Calculated properties

Sc3CdN (210) surface (space group No. 221) / r2SCAN / γ_surf: 1.9 J/m²
Cu2HgSnTe3S (110) surface (space group No. 8) / r2SCAN+rVV10 / γ_surf: 0.5 J/m²
Y6Bi5Te (131) surface (space group No. 12) / r2SCAN+rVV10 / γ_surf: 0.7 J/m²
hexagonal K2GeF6 (11-20) surface (space group No. 186) / r2SCAN / γ_surf: 0.3 J/m²
alpha-GeSe (space group Pnma), (201) surface / r2SCAN+D4 / γ_surf: 0.3 J/m²
Sc4V23Ge24Sb (010) surface (space group No. 5) / r2SCAN / γ_surf: 1.4 J/m²
Sr8Hf7TiN16 (13-1) surface (space group No. 12) / r2SCAN / γ_surf: 0.9 J/m²
Ca3AlN3 (space group P21/c), (001) surface / r2SCAN / γ_surf: 1.1 J/m²
triclinic NiV2O6 (010) surface / r2SCAN+U+rVV10 / γ_surf: 0.8 J/m²
LaNbN2 (112) surface (space group No. 62) / r2SCAN / γ_surf: 1.4 J/m²
CaRuO4 (101) surface (space group No. 60) / r2SCAN / γ_surf: 0.5 J/m²
Zr2Ta3Ge4 (102) surface (space group No. 14) / r2SCAN / γ_surf: 2.0 J/m²
TiMoIr6 (111) surface (space group No. 225) / r2SCAN / γ_surf: 2.7 J/m²
ErBi3O6 (11-20) surface (space group No. 148) / r2SCAN / γ_surf: 0.2 J/m²
Fe3Ir8 (10-1) surface (space group No. 12) / r2SCAN / γ_surf: 2.8 J/m²
Cu2MgSnTe4 (space group I-42m), (001) surface, another cut / r2SCAN+rVV10 (remark: may be polar) / γ_surf: 0.9 J/m²